Computed values

HfTiAl [P6₃/mmc] was studied in MACE-MPA-0 (machine-learned potential), where its enthalpy of formation equals -0.23 eV atom⁻¹. Within r2SCAN-L, Y₄SeTe₅ [C2/m] (remark: doubtful: it includes the strain energy of another functional's geometry) is found to have an enthalpy of formation of -1.60 eV atom⁻¹. Ga₂Al₂PAs₃ [P3m1] was studied in PBEsol, where its enthalpy of formation equals -0.40 eV atom⁻¹. Within rMS-RPBEl, Ni₆Ge₂Si [P-62m] is found to have an enthalpy of formation of -0.42 eV atom⁻¹. Within LDA, PbZn₃S₂Se₂ [Pmm2] is found to have an enthalpy of formation of -0.61 eV atom⁻¹. Ti₂NbSb [Ama2] was studied in PBEsol, where its enthalpy of formation equals -0.40 eV atom⁻¹. C₁₀H₆S₂ [P-1] was studied in r2SCAN+D3(BJ)-ATM, where its enthalpy of formation equals -0.01 eV atom⁻¹. LiLa₂NbO₆ [R3] was studied in BEEF-vdW, where its enthalpy of formation equals -3.13 eV atom⁻¹. Within HSE06+D3(BJ), Ta₂WZrSe₈ [P-6m2] (remark: doubtful: it includes the strain energy of another functional's geometry) is found to have an enthalpy of formation of -0.90 eV atom⁻¹. C2HgN2Se2 [P21/c] was studied in PET-MAD-S 1.6+D3(BJ) (machine-learned potential), where its enthalpy of formation equals 0.33 eV atom⁻¹. PbSi₃C₂Ge₂ [P-4m2] was studied in HSE06 (remark: doubtful: it includes the strain energy of another functional's geometry), where its enthalpy of formation equals 0.14 eV atom⁻¹. CaBiF₆ [C2/m] was studied in r2SCAN+D3(BJ), where its enthalpy of formation equals -2.88 eV atom⁻¹. Within PBEsol, In₂Au₄SbBi [Cmme] is found to have an enthalpy of formation of -0.07 eV atom⁻¹. Within MACE-MPA-0 (machine-learned potential), Au₈Ba₂Bi₃As [Pm] (remark: doubtful: it relaxed to a cell whose proportions differ from the given one's by over 8%) is found to have an enthalpy of formation of -0.28 eV atom⁻¹. Within AM05, Pt2P [P4/mmm] (remark: doubtful: it includes the strain energy of another functional's geometry) is found to have an enthalpy of formation of -0.24 eV atom⁻¹. NaBaCdSb [F-43m] was studied in HSE06, where its enthalpy of formation equals -0.60 eV atom⁻¹. Within PET-OMat-S (machine-learned potential), Zr₂BC [Cmcm] is found to have an enthalpy of formation of -0.83 eV atom⁻¹. Within TM, NiAu₂CuSn₂ [Immm] is found to have an enthalpy of formation of -0.15 eV atom⁻¹. Within HSE06, BaTiSe3 [P63/mmc] (remark: doubtful: it includes the strain energy of another functional's geometry) is found to have an enthalpy of formation of -1.69 eV atom⁻¹. Within MACE-MPA-0 (machine-learned potential), Cu₂In₅GaP₄S₄ [I-42m] is found to have an enthalpy of formation of -0.37 eV atom⁻¹. Within SOGGA11, yttrium monocarbide (YC) [P-6m2] is found to have an enthalpy of formation of 0.21 eV atom⁻¹. Within LDA, TaTiCo₁₀ [Pmmm] (remark: doubtful: it includes the strain energy of another functional's geometry) is found to have an enthalpy of formation of -0.13 eV atom⁻¹. Na₂MgHgF₆ [R3] (R3 chemical order, 50% hetero-pairs) was studied in r2SCAN, where its enthalpy of formation equals -2.82 eV atom⁻¹. Li₂HPS₄ [P1] was studied in MACE-MPA-0 (machine-learned potential), where its enthalpy of formation equals -0.67 eV atom⁻¹. LaAg₃Al₂ [P6/mmm] was studied in r2SCAN+rVV10 (remark: doubtful: it includes the strain energy of another functional's geometry), where its enthalpy of formation equals -0.28 eV atom⁻¹. Within RPA@PBEsol, VFe [P4/mmm] (remark: doubtful: it includes the strain energy of another functional's geometry) is found to have an enthalpy of formation of -0.11 eV atom⁻¹. Within r2SCAN, ZrNb₂Si₂C₅ [P3m1] (P3m1 chemical order, 30% hetero-pairs) is found to have an enthalpy of formation of -0.09 eV atom⁻¹. Within MACE-MPA-0 (machine-learned potential), Nb5Ni2 [I4/mmm] is found to have an enthalpy of formation of -0.12 eV atom⁻¹. Within RPA@r2SCAN, cadmium orthogermanate (Cd₂GeO₄) [I4/mmm] is found to have an enthalpy of formation of -1.38 eV atom⁻¹. Ag₄Zn₂Sn₂SOTe₆ [Cm] was studied in MACE-MPA-0 (machine-learned potential), where its enthalpy of formation equals -0.33 eV atom⁻¹. Within rVV10, BiCrI₆ [C2] is found to have an enthalpy of formation of -0.79 eV atom⁻¹. Mo₄SeTe₇ [P3m1] was studied in LDA (remark: doubtful: it includes the strain energy of another functional's geometry), where its enthalpy of formation equals -0.33 eV atom⁻¹.